Simulation summary

| compound | symmetry | case | method | net spin moment [μ_B/atom] | measured |
|---|---|---|---|---|---|
| Ti3CrMo2N6 | P-6, No. 174 | (0001) in-plane biaxial strain of +1.5%, no out-of-plane cell relaxation | DFT-PBEsol | 0.04 | - |
| Fe3Rh | Fm-3m, No. 225 | constrained to the Fe3Al lattice | DFT-PBE | 2.21 | unstrained Fe0.75Rh0.25 (alloy): saturation moment per atom 2.39 μB (0 K) |